{"formula": "gas-phase dissociative electron attachment e⁻ + i-C4H10 → tBu⁻ + H", "case": "parent molecule: isobutane", "xc": "PBE0-D3(BJ)//ωB97X-D3(BJ)", "remark": "not checked against measurements", "minimum energy thermochemically required for the reaction at 0 K [eV]": 4.09}